First-principles data

[PET-MAD-S 1.6 (machine-learned potential)] tetragonal C₅Hf₄V [I4/mmm] (remark: without LO-TO splitting): maximum zone-center phonon frequency (no LO-TO splitting) = 736 1/cm
[r2SCAN meta-GGA] trigonal FeK₃O₉Ta₂ [P3̄m1]: length of lattice vector a = 5.511 Å, unit-cell edge length c = 6.752 Å
[r2SCAN meta-GGA] monoclinic Eu₅Pd₂ [C2/c]: magnetic moment = 5.24 Bohr magnetons per atom
[r2SCAN meta-GGA] triclinic Ge₅Se₃Sn₂Te₄ [P1], neutral Te_{Sn} (next to 1 Se and 5 Te), 28-atom supercell, elemental reference states (remark: doubtful): formation enthalpy = 0.86 eV
[DFT-LDA] hexagonal Al₃CuGe₂Y₃ [P6̄2m]: DOS within ~0.2 eV of EF = 0.456 states/eV per atom
[HSE06 hybrid DFT] tetragonal Ge₂IrMo₂Ni [P4̄m2]: DOS within ~0.2 eV of EF = 0.587 states/eV per atom
[r2SCAN+D3(BJ)-ATM] tetragonal AlCu₂Y₃ [P4/mmm], (110)-oriented surface, 7.3-Å-thick slab: surface energy σ = 1.35 J m⁻²
[SOGGA11] cubic Fe₁₃Si₃ [Pm3̄m], Os_{Fe} (site 3 of 4), 1 out of 26: DOS within ~0.4 eV of EF = 1.064 states/eV per atom, near-EF spin polarization = 27.20 %, total magnetic moment per cell = 39.7 μ_B, highest spin magnetic moment among all atomic sites = 2.370 μ_B
[r2SCAN0] InGa4P5 [R3m]: calculated widest band gap in the vicinity of the Fermi level = 2.882 eV, calculated E_LUMO − E_HOMO = 2.882 eV
[rev-vdW-DF2] AgC4N3 [Ima2], Pt substituting for Ag, 1 in 6 (remark: doubtful: it includes the strain energy of another functional's geometry): substitution energy E_sub = 1.25 eV
[HSE06 hybrid DFT] AlOs, slab cut parallel to the (110) plane, roughly 11 Å in thickness, outermost Os sites occupied by Fe: highest spin magnetic moment among all atomic sites = 2.970 μ_B
[HSE06+D3(BJ)] monoclinic SiTe [C2]: calculated band gap = 0.77 eV [experiment: SiTe (amorphous): optical gap = 1.24 eV (mobility edge to mobility edge transition, pump-probe reflectivity)]